Calculated properties

Q: What does TASK on r²SCAN geometries give for InAs (F-43m) with a substitutional selenium concentration of 1.1×10²¹ cm⁻³ (6.25% of the arsenic sublattice) (periodically arranged neutral impurities, cell dimensions from r2SCAN+rVV10 for the undoped crystal, no spin-orbit interaction) (remark: the same calculation in HSE06 missed its lab check; the sampled k-points may miss some valleys)?
A: The shift of the absorption edge to higher energy in the dopant-free host with the same number of extra electrons in jellium is 1.499 eV, the optical mass m<sub>opt</sub> with the donors replaced by host atoms and jellium at the same free-electron count is 0.272 m0 and the unscreened ħω_p (undoped host, same electron count, jellium background) is 2.38 eV.